When Cs5 Ge1 H3 N2 O3 [C2/m, No. 12] is calculated with DFT-HSE06, the calculated E_gap is 3.02 eV.

When Y2TaTe5 [P63/mmc] is calculated with r2SCAN+rVV10, the V/N is 32.2 Å³/atom.